Simulation summary

delta-SnAu; r2SCAN + Boltzmann transport with electron-phonon scattering (remark: this method missed its lab check); ρ$_{ph}$ along the a axis at 295 K 10.7 μΩ-cm; ρ$_{ph}$ along the c axis at 295 K 14.7 μΩ-cm; phonon-limited electrical resistivity at 295 K from the direction-averaged conductivity 11.7 μΩ-cm; electron mean free path λ at 295 K, from the ρλ product and the phonon-limited resistivity 9.40 nm
B19 PtMo; PBEsol + Boltzmann transport (remark: the same calculation in r2SCAN missed its lab check); ρ$_{ph}$ along the a axis at 295 K 17.8 μΩ-cm; electrical resistivity due to phonon scattering at 295 K, current along b 16.1 μΩ-cm; ρ$_{ph}$ along the c axis at 295 K 35.8 μΩ-cm; phonon-limited electrical resistivity at 295 K, averaged over directions 20.5 μΩ-cm